r²SCAN+rVV10 gives TiPtTe4 (C2/m) a density of states within about 0.4 eV of the Fermi energy of 0.495 states/eV per atom.